Computed values

- tetragonal Ir4VLa2Si3 (P-4m2, #115), Ga substitutional on Si (5-fold site), 1 of 9 replaced: DFT-r2SCAN density of states within about 0.4 eV of the Fermi energy 0.585 states/eV per atom, spin polarisation in the vicinity of the Fermi level -6.12 %, total spin moment per cell 3.487 Bohr magnetons, maximum local spin moment 0.975 Bohr magnetons
- SrLa2P (Cm): DFT-PBEsol density of states within about 0.4 eV of the Fermi energy 1.288 states/eV per atom
- Hf3Sn2Se5Te5 (P1), neutral Te interstitial, 30-atom cell: HSE06+D3(BJ) density of states within about 0.4 eV of the Fermi energy 0.208 states/eV per atom
- monoclinic Nb5Te (C2/m, #12), Se substitutional on Te, 1 of 4 replaced: DFT-r2SCAN density of states within about 0.4 eV of the Fermi energy 0.714 states/eV per atom